Computed values

compound; space group; functional; superconducting transition temperature from isotropic Eliashberg theory [K]; expt.
La3Ni2B2N3; I4/mmm; isotropic Eliashberg theory in PBEsol; 1.0; superconducting temperature = 12 K
DyMoC2; Pnma; isotropic Eliashberg theory in r²SCAN; 2.8; -
HfTi2N3; Immm; isotropic Eliashberg theory in r²SCAN; 11.0; -
silver subfluoride (Ag2F); -; isotropic Eliashberg theory in PBEsol; 0.0; superconducting temperature = 0.066 K (hexagonal)